Simulation summary

According to DFT (r2SCAN), LiYF4 (space group I41/a) has a total magnetic moment per atom of 0.00 μB per atom.
According to DFT (r2SCAN), Ca3Ga2N4 (space group C2/c) has a total magnetic moment per atom of 0.00 μB per atom.
At the DFT (r2SCAN) level, C54 titanium digermanide shows a total magnetic moment per atom of 0.00 μB per atom.
At the DFT (r2SCAN) level, VPd15B8 (space group Cm, #8) shows a total magnetic moment per atom of 0.11 μB per atom.
At the DFT (r2SCAN) level, Ce4Pd3Sb8 (space group P-4m2, #115) shows a total magnetic moment per atom of 0.00 μB per atom.
At the DFT (r2SCAN) level, LiAlTiO4 (space group Imma, #74) shows a total magnetic moment per atom of 0.00 μB per atom.
According to HSEsol, Pb3SnTe4 (space group Pm-3m, #221) has a total magnetic moment per atom of 0.00 μB per atom.
At the DFT (r2SCAN) level, MgTeO4 (space group P21/c) shows a total magnetic moment per atom of 0.00 μB per atom.
At the r2SCAN+rVV10 level, zinc phosphorus triselenide (space group C2/m, #12) shows a total magnetic moment per atom of 0.00 μB per atom.
At the r2SCAN+rVV10 level, arsenopyrite-type RuSbTe shows a total magnetic moment per atom of 0.00 μB per atom.
According to DFT (r2SCAN), Ta2CoB2 (space group P4/mbm, #127) (remark: the magnetic order is undecided) has a total magnetic moment per atom of 0.00 μB per atom.
According to DFT (r2SCAN), ScNiGa5 (space group P4/mmm, #123) has a total magnetic moment per atom of 0.00 μB per atom.
At the DFT (r2SCAN) level, Fe3Pd4 (space group I4/mmm, #139) shows a total magnetic moment per atom of 1.54 μB per atom.
At the r2SCAN+rVV10 level, TeSeO4 (space group Cc, #9) shows a total magnetic moment per atom of 0.00 μB per atom.
According to r2SCANh, Cu24AsP7Se16S16 (space group Cm) has a total magnetic moment per atom of 0.00 μB per atom.
At the PBE0 level, hafnon (hafnium(IV) silicate) shows a total magnetic moment per atom of 0.00 μB per atom.
At the r2SCAN+D4 level, Bi2Sb2Te2S (space group R-3m, #166) shows a total magnetic moment per atom of 0.00 μB per atom.
At the r2SCANh level, In8Ga16Al7SbO48 (space group C2, #5) shows a total magnetic moment per atom of 0.00 μB per atom.